Simulation summary

KMgAs (P4/nmm) by r2SCAN → enthalpy of formation -0.85 eV/atom
VMnSi<sub>2</sub> (F-43m) by LDA → enthalpy of formation -0.12 eV/atom